hafnium zirconium titanium oxide HfZr$_{2}$TiO$_{8}$ [C222], +3% biaxial strain in the (001) plane by DFT-PBEsol (remark: doubtful) => direction-averaged hole mass m$_{h}$ (harmonic mean) 2.006 m₀
tin silicide SnSi$_{2}$ [Imma], on the lattice of GeSi2 by DFT-PBEsol (remark: doubtful) => electronic DOS in a window of about ±0.2 eV centered on the Fermi energy 0.114 states/eV per atom